Calculated properties

When gaseous SiH(OEt)3 (name: triethoxysilane) is calculated with G0W0@ωB97X-D3(BJ)//ωB97X-D3(BJ) (remark: not checked against measurements), the binding energy of occupied level 16, counted from the highest, with levels of like energy grouped is 20.5 eV, the binding energy of occupied level 17, counted from the highest, with levels of like energy grouped is 20.9 eV, the binding energy of occupied level 18, counted from the highest, with levels of like energy grouped is 24.2 eV, the binding energy of occupied level 19, counted from the highest, with levels of like energy grouped is 30.9 eV and the binding energy of occupied level 20, counted from the highest, with levels of like energy grouped is 31.7 eV.

We ran G0W0@ωB97X-D3(BJ)//ωB97X-D3(BJ) on gaseous SiMe2(OEt)2 (name: diethoxydimethylsilane) (remark: not checked against measurements) and found that its binding energy of occupied level 16, counted from the highest, with levels of like energy grouped is 20.5 eV, its binding energy of occupied level 17, counted from the highest, with levels of like energy grouped is 22.2 eV, its binding energy of occupied level 18, counted from the highest, with levels of like energy grouped is 22.7 eV, its binding energy of occupied level 19, counted from the highest, with levels of like energy grouped is 24.1 eV and its binding energy of occupied level 20, counted from the highest, with levels of like energy grouped is 30.9 eV.

We ran G0W0@ωB97X-D3(BJ)//ωB97X-D3(BJ) on gaseous n-C6H14 (name: hexane) (remark: not checked against measurements) and found that its binding energy of occupied level 16, counted from the highest, with levels of like energy grouped is 21.1 eV, its binding energy of occupied level 17, counted from the highest, with levels of like energy grouped is 23.0 eV, its binding energy of occupied level 18, counted from the highest, with levels of like energy grouped is 24.6 eV and its binding energy of occupied level 19, counted from the highest, with levels of like energy grouped is 25.5 eV.